Simulation summary

crystal; symmetry; functional; remark; result; observed
BiSc3O6; Pmc2_1; r2SCAN+rVV10; -; magnetic moment 0.00 μB/atom; -
CoZn; P-6m2; PBEsol+DMFT at 600 K with a fixed double counting; -; magnetic ions' share of the states at the poorer edge of the gap by DMFT, taken as 0 if there is no gap or a wide band sets it 0.00 %; -
SrMoO3; P63/mmc; r2SCAN; -; formation energy -2.60 eV/atom; SrMoO3 (Pm-3m): formation enthalpy = -306 kcal/mol (298 K)
TiMoO4F2; P2_1/m; r2SCAN+rVV10; -; magnetic moment 0.00 μB/atom; -
Cu7O3; C2/c; r2SCAN; the magnetic order is undecided; "largest atomic moment 0.58 μB; magnetisation 0.01 T; size of the spin polarisation at Fermi level 14 %; lead of parallel spins over the best other order -44 meV per magnetic atom"; -
ordered Mg0.4Cd0.6S; C2; HSE06; -; calculated band gap 3.01 eV; -
TiW2Fe; Fm-3m; r2SCAN; -; volume 14.6 Å³/atom; -
Nb2Si2SbTe; P4mm; r2SCAN; -; magnetic moment 0.00 μB/atom; -